Simulation summary

crystal  symmetry  system  functional  remark  result
Zn-site Ti with added H close to the a-HfO2/a-InGaZn4O7 interface  -  2.0 Å into the amorphous InGaZn4O7 from interface 1  DFT-HSE06  one site in one model; an unsure charge correction; not checked against measurements  binding energy (positive if bound) relative to a free H atom (Fermi level at the VBM of amorphous InGaZn4O7) 5.40 eV; binding energy (positive if bound) relative to a free H atom (Fermi level at mid-gap of amorphous InGaZn4O7) 4.16 eV; binding energy (positive if bound) relative to a free H atom (Fermi level at the CBM of amorphous InGaZn4O7) 2.93 eV
adsorbed (CH3)2NNH2 on Mo(110) with preadsorbed CH2CHCHCH2 at 1.8 per nm²  -  1.12 nm² cell  rev-vdW-DF2  -  net Bader charge on the adsorbate -0.03 e; work function change on adsorption -0.95 eV; highest harmonic wavenumber of the adsorbate 3286 cm-1
N-doped 2H-MoS2 (P63/mmc, 6.25% of S sites substituted, 2.3×10²¹ cm⁻³)  -  bulk layered crystal, periodic array of neutral dopants, at the undoped r2SCAN+rVV10 lattice, no spin-orbit coupling  TASK on r2SCAN+rVV10 geometries  not checked against measurements; its carriers are neither clearly free nor bound  shift of the conduction band edge on doping (aligned at the host's cores) 0.122 eV; spectral weight kept by the conduction band edge 85 %; share of the conduction band edge on N 0.6 %
InGaZnO4 (IGZO)  P2/m  V_Zn, Ga and Zn ordered in rows, charge -1, spin 1/2, about Cs symmetry, nucleus: O with 3 In at 2.20 to 2.21 Å, with the most spin  r2SCAN on HSE06 geometries  this charge is never the stable one  quadrupole coupling eQVzz/h of ¹⁷O -9.51 MHz; net spin on the atom (in its Voronoi cell) 0.649 electrons